Compound; System; Theory; Remark; Al IAO charge (ground state) [e]
bilayer of a-Al2O3 on top of a-In3GaZn2O8; "Al atom (bonded to 6 O at 1.84 to 2.02 Å; 1.2 Å into the amorphous Al2O3 from the interface) in a stack"; HSE06; one small model of the interface; 1.26
bilayer of a-ZrO2 on top of a-Al2O3; "Al atom (bonded to 5 O at 1.81 to 1.98 Å; 5.6 Å into the amorphous Al2O3 from the interface) in a stack"; HSE06; one small model of the interface; 1.32
bilayer of a-Al2O3 on top of a-SiO2; "Al atom (bonded to 1 H at 1.68 Å and 4 O at 1.79 to 1.96 Å; bonded to the added H; 1.6 Å into the amorphous Al2O3 from the interface) at interstitial H (charge -1; 2.2 Å into the amorphous Al2O3 from the interface) in a stack"; HSE06; "one small model of the interface; includes a wider rearrangement of the stack"; 1.22
Al2O3-on-Al0.25Ga0.75N heterostructure with (0001) substrate orientation; "Al atom (bonded to 4 O at 1.73 to 1.80 Å; 4.6 Å into the amorphous Al2O3 from the interface at the Ga face (0001) of Al0.25Ga0.75N) in a stack"; HSE06; "one small model of the interface; the glass has partly ordered"; 1.36
amorphous Al2O3 on amorphous InGaZnO4; "Al atom (bonded to 5 O at 1.80 to 1.96 Å; 0.1 Å into the amorphous Al2O3 from the interface) in a stack"; HSE06; one small model of the interface; 1.23
commensurately strained Al0.25Ga0.75N on (0001) GaN; "Al atom (bonded to 4 N at 1.90 Å; 1.0 Å into the Al0.25Ga0.75N from the interface at the N face (000-1) of GaN) in a stack"; HSE06; "one small model of the interface; the alloy is an ordered stand-in"; 1.08
Al2O3-on-GaN heterostructure with (0001) substrate orientation; "Al atom (bonded to 6 O at 1.86 to 1.99 Å; 1.7 Å into the amorphous Al2O3 from the interface at the Ga face (0001) of GaN) in a stack"; HSE06; "one small model of the interface; the glass has partly ordered"; 1.29